Simulation summary

1. C₁₀H₁₅N₅O₂ (No. 2): r2SCAN+rVV10 energy separation between the two highest valence bands 0.23 eV
2. SmKSe₂ (No. 166): r2SCAN+rVV10 K 3p orbital occupancy per atom 6.0, K 3p-band center vs. VBM (occupied states) -13.05 eV, Sm 5d orbital occupancy per atom 1.8, Se 4p orbital occupancy per atom 4.9, Se 4p-band center vs. VBM (occupied states) -1.45 eV